Task: estimate the DFT-r2SCAN result for Au3In (Pm-3m, #221).
Answer: minimum optical phonon frequency ω_min at the Γ point (imaginary modes negative) 44.64 1/cm

Task: estimate the MACE-MPA-0 (machine-learned potential) result for HfSe8Ti2Zr (Pm, #6).
Answer: minimum optical phonon frequency ω_min at the Γ point (imaginary modes negative) 56.19 1/cm